DFT results

Formula & Case & Method & Remark & H–Cl separation at the saddle point for the bond that forms [Å] & Mo–O separation at the saddle point for the bond that forms [Å] & dTS(O–H) of the bond cleaved in the reaction [Å] & Lower limit of the transition-state imaginary frequency [cm^-1] \\
\hline
aminated (001) facet of monoclinic HfO₂ with bridge sites occupied by NH₂ at 3.8 groups/nm² and OH at 3.8 groups/nm² & reaction O-H* + MoO2Cl2 → O-MoO2Cl* + HCl, 1.06 nm² of surface per supercell & r2SCAN+rVV10 & the saddle may be that of another motion; the slab has a lower form & 4.25 & 3.86 & 1.00 & 15 \\